DFT results

## AgPbP (R3m)
PET-OMat-S+D3(BJ) (machine-learned potential) results
energy of formation: 0.36 eV/atom

## Hf3V3C2N4 (P3m1)
N12 results
energy of formation: -1.08 eV/atom

## AlBN2 (Pmc2_1)
PBEsol results
volume: 8.1 Å³/atom

## Ba2AgCuBi2 (P-6m2)
rev-vdW-DF2 results
calculated band gap: 0.00 eV